Simulation summary

The (110) surface plane of NbCu2 intermetallic (I4/mmm, #139) (9.6 Å thick film) was studied in r²SCAN, where its ⟨d_NN⟩ equals 2.518 Å, its height difference between the highest and lowest nuclei in the film equals 7.599 Å and its separation of the closest pair of atoms equals 2.434 Å. The (100) surface of SrPb2F6 (Immm) (8.3 Å film) was studied in HSE, where its ⟨d_NN⟩ equals 2.362 Å, its height difference between the highest and lowest nuclei in the film equals 6.171 Å and its separation of the closest pair of atoms equals 2.310 Å. Within GGA-PBEsol, the (100) surface plane of copper tin bismuth telluride CuSnBiTe3 (P2_1/m, #11) (9.0 Å thick film) is found to have a ⟨d_NN⟩ of 2.800 Å, a height difference between the highest and lowest nuclei in the film of 7.284 Å and a separation of the closest pair of atoms of 2.564 Å. The (11-20) surface of Zr3N4 (R-3m) (8.5 Å film) was studied in HSE, where its ⟨d_NN⟩ equals 2.059 Å, its height difference between the highest and lowest nuclei in the film equals 7.328 Å and its separation of the closest pair of atoms equals 1.950 Å. The (100) surface plane of TaNbSn intermetallic (I4mm, #107) (12.3 Å thick film) was studied in r²SCAN, where its ⟨d_NN⟩ equals 2.821 Å, its height difference between the highest and lowest nuclei in the film equals 10.97 Å and its separation of the closest pair of atoms equals 2.682 Å. Within HSE, the (001) surface plane of scheelite-type LiScF4 (12.5 Å thick film) is found to have a ⟨d_NN⟩ of 1.915 Å, a height difference between the highest and lowest nuclei in the film of 11.95 Å and a separation of the closest pair of atoms of 1.872 Å. A slab model of the (100) surface of VRh8 intermetallic (roughly 8 Å in thickness, a {110} face of the cubic parent, outermost rhodium substituted with nickel) was studied in GGA-PBEsol, where its ⟨d_NN⟩ equals 2.459 Å, its z_max − z_min of the atomic positions equals 6.288 Å and its substituent–host nearest-neighbor distance in the film equals 2.399 Å. The (100) surface plane of Ga4P3Sb (I-42m, #121) (5.6 Å thick film) was studied in GGA-PBEsol, where its ⟨d_NN⟩ equals 2.486 Å, its height difference between the highest and lowest nuclei in the film equals 3.920 Å and its separation of the closest pair of atoms equals 2.399 Å. A slab model of the (110) surface of MgAgBi intermetallic (~12 Å thick, outermost Ag replaced by Hg) was studied in GGA-PBEsol, where its ⟨d_NN⟩ equals 2.858 Å, its z_max − z_min of the atomic positions equals 10.10 Å and its substituent–host nearest-neighbor distance in the film equals 2.846 Å. The (110) surface plane of beryllium thallium chloride BeTlCl3 (C2/m, #12) (13.5 Å thick film) was studied in HSE, where its ⟨d_NN⟩ equals 2.235 Å, its height difference between the highest and lowest nuclei in the film equals 12.30 Å and its separation of the closest pair of atoms equals 1.945 Å. Within r²SCAN, the (100) surface plane of Sr2CaZn9 intermetallic (C2/m, #12) (4.5 Å thick film) is found to have a ⟨d_NN⟩ of 2.714 Å, a height difference between the highest and lowest nuclei in the film of 3.597 Å and a separation of the closest pair of atoms of 2.491 Å. Within r²SCAN, the (11-20) surface plane of strontium magnesium gold germanide SrMgAu2Ge2 (P-3m1, #164) (8.9 Å thick film) is found to have a ⟨d_NN⟩ of 2.714 Å, a height difference between the highest and lowest nuclei in the film of 6.976 Å and a separation of the closest pair of atoms of 2.548 Å. Within GGA-PBEsol, the (10-10) surface plane of Hf2AsP (R-3m, #166) (6.4 Å thick film) is found to have a ⟨d_NN⟩ of 2.518 Å, a height difference between the highest and lowest nuclei in the film of 6.179 Å and a separation of the closest pair of atoms of 2.413 Å. Within r²SCAN, the (110) surface plane of Mg2Y3Ag intermetallic (P4/mmm, #123) (7.8 Å thick film) is found to have a ⟨d_NN⟩ of 3.144 Å, a height difference between the highest and lowest nuclei in the film of 5.302 Å and a separation of the closest pair of atoms of 3.007 Å. Within GGA-PBEsol, the (10-10) surface plane of NbWMn4 intermetallic (P-3m1, #164) (4.1 Å thick film) (remark: doubtful) is found to have a ⟨d_NN⟩ of 2.389 Å, a height difference between the highest and lowest nuclei in the film of 2.981 Å and a separation of the closest pair of atoms of 2.308 Å. The (11-20) surface plane of zinc selenide ZnSe (R3m, #160) (9.9 Å thick film) was studied in HSE, where its ⟨d_NN⟩ equals 2.419 Å, its height difference between the highest and lowest nuclei in the film equals 8.376 Å and its separation of the closest pair of atoms equals 2.376 Å.